DFT results

We ran r²SCAN on Ni3RhSi4 in Pmn2_1 and found that its E_f is -0.6 eV/atom.
When GdCuO2 in R-3m is calculated with r²SCAN, the E_f is -2.5 eV/atom.
When AlSiSe3 in P-31m is calculated with r2SCAN+rVV10, the E_f is -0.7 eV/atom.
We ran r²SCAN on Mg2Ge2AsP3 in C2 and found that its E_f is -0.4 eV/atom.
We ran rev-vdW-DF2 on hexafluoroethane in C2/m and found that its E_f is -1.7 eV/atom.
We ran HSE on beryllium telluride in F-43m and found that its E_f is -0.5 eV/atom.
We ran r²SCAN on ZnBe3Te4 in R3m and found that its E_f is -0.5 eV/atom.
When Sc2HfN3 in Immm is calculated with GGA-PBEsol, the E_f is -2.1 eV/atom.